Computed values

* cubic HgPtNa2 (space group #216): r2SCAN meta-GGA magnetic moment 0.00 Bohr magnetons per atom
* BaTh2SeS4 (space group I4/mcm): HSE06+D3 magnetic moment 0.00 Bohr magnetons per atom
* tetragonal CoSr2O3Cl (space group #107): r²SCAN+U magnetic moment 0.00 Bohr magnetons per atom
* ZnS2 (space group Pa-3): DFT (PBE) magnetic moment 0.00 Bohr magnetons per atom
* orthorhombic CaCO2BF5 (space group #20): r2SCAN meta-GGA magnetic moment 0.00 Bohr magnetons per atom
* orthorhombic NbK2ClF6 (space group #42): r²SCAN+rVV10 magnetic moment 0.00 Bohr magnetons per atom
* tetragonal Mn4SiTe2 (space group #139): r²SCAN+rVV10 magnetic moment 0.00 Bohr magnetons per atom
* orthorhombic Ag2CsBS3 (space group #59): r2SCAN meta-GGA magnetic moment 0.00 Bohr magnetons per atom
* monoclinic iodine pentoxide (I2O5) (space group #7): r2SCAN meta-GGA magnetic moment 0.00 Bohr magnetons per atom
* tetragonal TiIn2Cu2S4 (space group #132): r²SCAN+rVV10 magnetic moment 0.00 Bohr magnetons per atom
* rhombohedral GaNi3Lu2 (space group #166): r2SCAN meta-GGA magnetic moment 0.00 Bohr magnetons per atom
* cubic In3LiI6 (space group #225): r²SCAN+rVV10 magnetic moment 0.00 Bohr magnetons per atom